Calculated properties

At the an independent-particle absorption spectrum (r2SCAN+U, shifted to HSE06's gap) level, MgBeTi2V2O8 (No. 20) (gap: HSE06, wavelength: 589, thickness: 30) shows a calculated absorption onset relative to the band gap of 0.03 eV, a RI at 589 nm of 2.97 and an optical birefringence at 589 nm of 0.234.
At the an independent-particle absorption spectrum (r2SCAN+rVV10, shifted to HSE06's gap) level, potassium ditelluride (No. 55) shows a calculated absorption onset relative to the band gap of 0.68 eV, an optical birefringence at 589 nm of 2.547 and a RI at 589 nm of 3.67.
At the an independent-particle absorption spectrum (r2SCAN, shifted to HSE06's gap) level, In2TaNbO6 (No. 146) shows a calculated absorption onset relative to the band gap of 0.75 eV, an optical birefringence at 589 nm of 0.024 and a RI at 589 nm of 2.33.
According to an independent-particle absorption spectrum (r2SCAN, shifted to HSE06's gap), Cu4Ge2HI4Br (No. 156) has a calculated absorption onset relative to the band gap of 0.70 eV, an optical birefringence at 589 nm of 0.068 and a RI at 589 nm of 2.54.
According to r2SCAN+U, DyCuO3 (Pnma) (remark: 4f levels left out) has a calculated absorption onset relative to the band gap of 0.14 eV, an optical birefringence at 589 nm of 0.256 and a RI at 589 nm of 2.20.
According to an independent-particle absorption spectrum (r2SCAN, shifted to HSE06's gap), Li6Zn2In4Ga8Se12S5 (No. 164) has a calculated absorption onset relative to the band gap of 0.54 eV, an optical birefringence at 589 nm of 0.011 and a RI at 589 nm of 2.77.
At the an independent-particle absorption spectrum (r2SCAN, shifted to G0W0's gap) level, baddeleyite (zirconium dioxide) shows a calculated absorption onset relative to the band gap of 0.06 eV, an optical birefringence at 230 nm of 0.178 and a RI at 230 nm of 2.46. Experiment gives it a size of the birefringence of 0.07 (baddeleyite, single crystal, at 589 nm) and a refractive index of 2.19 (baddeleyite, at 589 nm).
According to an independent-particle absorption spectrum (r2SCAN+rVV10, shifted to HSE06's gap), GeAsH (No. 156) has a calculated absorption onset relative to the band gap of 0.28 eV, an optical birefringence at 589 nm of 0.769 and a RI at 589 nm of 3.00.
According to an independent-particle absorption spectrum (r2SCAN, shifted to G0W0's gap), Ti3O3N2 (No. 63) has a calculated absorption onset relative to the band gap of 0.14 eV, an optical birefringence at 589 nm of 0.387 and a RI at 589 nm of 2.77.
According to an independent-particle absorption spectrum (r2SCAN, shifted to HSE06's gap), ZnAl2Se3 (No. 156) has a calculated absorption onset relative to the band gap of 0.61 eV, an optical birefringence at 589 nm of 0.239 and a RI at 589 nm of 2.82.
According to an independent-particle absorption spectrum (r2SCAN+rVV10, shifted to HSE06's gap), GeAs2S (No. 31) has a calculated absorption onset relative to the band gap of 0.44 eV, an optical birefringence at 589 nm of 0.887 and a RI at 589 nm of 4.32.
According to an independent-particle absorption spectrum (r2SCAN, shifted to HSE06's gap), SrHg3Ti4O12 (No. 148) (gap: HSE06, wavelength: 450, thickness: 500) has a calculated absorption onset relative to the band gap of 0.16 eV, a RI at 450 nm of 2.66 and an optical birefringence at 450 nm of 0.011.
At the an independent-particle absorption spectrum (r2SCAN, shifted to HSE06's gap) level, Mg2Ti3O8 (Pmn21) (gap: HSE06, wavelength: 589, thickness: 500) shows a calculated absorption onset relative to the band gap of 0.27 eV, a RI at 589 nm of 2.14 and an optical birefringence at 589 nm of 0.212.
According to an independent-particle absorption spectrum (r2SCAN, shifted to HSE06's gap), Li5Cu3Hf2Ti2O12 (No. 5) (gap: HSE06, wavelength: 589, thickness: 500) has a calculated absorption onset relative to the band gap of 0.14 eV, a RI at 589 nm of 2.25 and an optical birefringence at 589 nm of 0.147.
At the an independent-particle absorption spectrum (r2SCAN+rVV10, shifted to HSE06's gap) level, Lu2ZnS4 (No. 156) (gap: HSE06, wavelength: 589, thickness: 500) shows a calculated absorption onset relative to the band gap of 1.30 eV, a RI at 589 nm of 2.53 and an optical birefringence at 589 nm of 0.003.
At the an independent-particle absorption spectrum (r2SCAN+D4, shifted to HSE06's gap) level, GeSeS (Pmmn) shows a calculated absorption onset relative to the band gap of 0.73 eV, an optical birefringence at 589 nm of 0.440 and a RI at 589 nm of 2.73.